According to MS2, Ca<sub>2</sub>Au<sub>5</sub>Al<sub>2</sub> [P4/mmm] (under biaxial strain of +1% in the (100) plane) has a calculated band gap of 0.00 eV. At the r2SCAN0 level, AgInS2O8 [C2/m] shows a calculated band gap of 5.33 eV.